compound	system	functional	remark	¹³⁹La A-tensor principal component (smallest in magnitude) [MHz]	lanthanum-139 principal hyperfine constant A_2 (second largest in magnitude) [MHz]	largest-magnitude principal value of the HFC tensor A(¹³⁹La) [MHz]
hexagonal La2O3	Hf–Hf defect pair (Hf_La–Hf_La), charge +1, spin 1/2, about C1 symmetry, nucleus: La with 7 O at 2.40 to 2.85 Å, 5.08 Å from the atom with the most spin	HSE06	this charge is never the stable one; the isotropic part lacks core polarization	-5.91	-14.3	-15.6
sapphire (Al2O3)	La–C defect pair (La_Al–C_O), charge +1, spin 1/2, about C1 symmetry, nucleus: La with 9 O at 2.16 to 2.99 Å and 1 C at 2.38 Å, part of the defect, 2.38 Å from the atom with the most spin	HSE06	this charge is never the stable one; the isotropic part lacks core polarization	3.67	-39.2	-47.6